crystal & symmetry & theory & result \\
\hline
RbCrZrF7 & Amm2 & r2SCAN+U & density ρ 3.90 g/cm³; E_compound − E_competing phases 56 meV per atom \\
Ba2LuGaO5 & Cmcm & hybrid DFT (HSE06) & magnetization M 0.0 μB/atom \\
YAg4Si2 & Cmmm & DFT (r2SCAN) & G-modulus 41.9 GPa; modulus of elasticity in tension 111 GPa \\
TlBiP2S6 & P21 & DFT (r2SCAN) & magnetization M 0.0 μB/atom \\
Ta2VCo2Si3 & Cmcm & DFT (PBE) & density ρ 9.47 g/cm³; E_compound − E_competing phases 90 meV per atom; cohesion energy 6.26 eV/atom; N(E_F) 0.63 per eV per atom \\
Tl2CuF4 & P21/c & r2SCAN+rVV10 & density ρ 7.72 g/cm³; E_compound − E_competing phases 25 meV per atom; cohesion energy 3.66 eV/atom \\
Mn4Se5 & C2/m & DFT (r2SCAN) & ΔH_f -0.8 eV/atom \\
He2CoFeF6 & P2/m & r2SCAN+U fit to orders, Monte Carlo & T_N from exchange constants fitted to spin-configuration energies 549 K \\